First-principles data

Crystal; Space group; System; Theory; Ionization energy [eV]
(001) Ba2ZnO3 surface; C2/c; 6.2-Å-thick slab; revTPSS; 4.0
(001) AgAsO2 surface; C2; 12.6-Å-thick slab; PBE; 5.1
(11-20) CaAlAs surface; P3m1; 5.9-Å-thick slab; PBEsol; 3.9
ZrO2; -; (100) thin film, around 7 Å in thickness; PBEsol; 5.9